* MnPd2 [Pnma], (0 1 3) surface: r2SCAN r2SCAN Ead(CO) -1.955 eV
* Li5GeAs3 [C2/c], (1 0 0) surface: the study of adsorption in HSE06 (starting from r2SCAN's structures) E_ads(S) from HSE06 -0.34 eV
* Sc2BiTe [P-6m2], (20-21) surface: r2SCAN+rVV10 surface formation energy 1.01 J/m2
* Er5Sc2Pd2Sn2 [Imm2], (0 0 1) surface: r2SCAN surface formation energy 1.16 J/m2
* Bi3Ga5O12 [Ia-3d], neutral gallium vacancy defect: r2SCAN vacancy-induced Δμ_tot 1 Bohr magnetons
* SrZnBi2 [I4/mmm], (101) surface: r2SCAN+rVV10 surface formation energy 0.57 J/m2
* CeMnSn [C2/m]: r2SCAN maximum local magnetic moment 0.64 Bohr magnetons, μ_0M_s 0.00 T, absolute value of the spin polarization at EF 0.00 %, energy of the lowest non-ferromagnetic order relative to the ferromagnetic state -5 meV per magnetic atom
* LaCuSbO [P4/nmm]: r2SCAN ΔEf -1.84 eV atom⁻¹
* ordered AgGa0.5Al0.5Se2 [I-4], (1 0 1) surface: HSE06, as a correction to r2SCAN+rVV10 ionization energy of the lowest-energy surface (HSE06) 6.09 eV, EA (HSE06) 4.12 eV
* In4As3Se [Pm-3m], (1 1 0) surface: r2SCAN+rVV10 surface formation energy 0.69 J/m2
* Tm2V3Ge4 [P21/c]: r2SCAN ΔEf -0.69 eV atom⁻¹
* perovskite YGaO3 [Pnma], (121) surface: r2SCAN+rVV10 surface formation energy 1.68 J/m2
* PbSb2Te4 [R-3m]: r2SCAN+rVV10 mass density 6.87 g/cm3, energy of cohesion 2.90 eV atom⁻¹
* LaN2 [C2/c]: r2SCAN shear elastic modulus 44 GPa, Young's modulus E 117 GPa
* hexagonal gallium(II) sulfide: r2SCAN+D4 mass density 3.92 g/cm3, formation energy ΔEcp relative to the most competing phases -91 meV atom⁻¹ [expt.: density = 3.86 g/cm³ (hexagonal (lamellar))]
* InNb3O9 [P21]: r2SCAN separation between the STH level and the top of the valence band 1.85 eV, hole self-trapping energy 0.692 eV